We ran r2SCAN+rVV10 on a Co<sub>i</sub> center in ordered GeSe<sub>0.75</sub>S<sub>0.25</sub> [P-1] (chemically ordered alloy) (remark: this charge state isn't settled) and found that its minimum Co–Ge interatomic distance in charge state +2 is 2.27 Å.